[DFT (r2SCAN)] amorphous indium-gallium oxide (1:1 In:Ga), Ga atom (bonded to 5 O; 3.84 Å from the defect) at an O vacancy (charge +2; the missing O was bonded to 3 In and 1 Ga; nearest metals In at 2.2 Å, Ga at 2.3 Å, In at 2.5 Å, In at 2.6 Å and Ga at 3.8 Å) (remark: such values missed their lab check; a learned potential made the glass): quadrupole coupling C_Q of ⁷¹Ga = 22.6 MHz, field-gradient asymmetry η = 0.16
[HSE06-D3(BJ)//r²SCAN+rVV10] p(2×2) asymmetric-dimer structure of clean Si(100), reaction Si3H8 → Si2H5* + SiH3*, supercell area of 1.18 nm² (remark: not checked against measurements): reaction energy (from the separated reactants to the adsorbed products) = -2.80 eV
[RPBE] LiTaO3 (#161), LiNbO3 structure, under uniaxial compressive stress along [2-1-10] (remark: not checked against measurements): ideal compressive strength (first peak of the true stress) = 19.3 GPa, engineering compressive strain at the peak stress = 12 %
[r²SCAN-D4//ωB97X-D3(BJ)] gas-phase negative-ion formation process NbS + e⁻ → S + Nb⁻ (remark: not checked against measurements; an atom's spin-orbit lowering may be too small): thermochemical threshold energy at 0 K = 4.92 eV
[rev-vdW-DF2] the reaction Al(N(CH3)2)(CH3)2* → Al(CH3)2* + N(CH3)2* on Mo(110) (remark: this method puts whole depositions too far uphill): reaction energy (each species adsorbed separately) = -0.02 eV
[DFT (r2SCAN)] substitutional W on an Ga site with added H near the amorphous Al2O3/amorphous InGa3Zn2O8 interface, within non-crystalline InGa3Zn2O8, 0.6 Å from interface no. 1 (remark: one site in one model; includes a wider rearrangement of the stack; the passivant doesn't stay bonded at the defect; not checked against measurements): binding energy (positive if bound) relative to a free H atom (charge +3 before and after) = 1.80 eV
[DFT (r2SCAN)] Au, diffusion of interstitial oxygen, path: the lowest for long-range travel (remark: the same calculation in PBEsol missed its lab check): lowest principal value of the saddle's elastic dipole less the ground state's orientation average (positive if it expands the crystal) = -1.3 eV, middle principal value of the saddle's elastic dipole less the ground state's orientation average (positive if it expands the crystal) = 0.5 eV, highest principal value of the saddle's elastic dipole less the ground state's orientation average (positive if it expands the crystal) = 0.5 eV
[DFT-PBEsol] otherwise H-terminated Ge(001)-2×1, band of the antisymmetric deformation of SiH3 bonded to Ge (4 modes per cell) at the reacting site after the step Si2H6(g) → SiH3* + SiH3* (at the two atoms of one dimer (bare Ge and bare Ge)), simulation cell of 2.6 nm² (remark: not checked against measurements; the product may have lower forms): infrared intensity (per cell, field normal to the surface) = 6.6 km/mol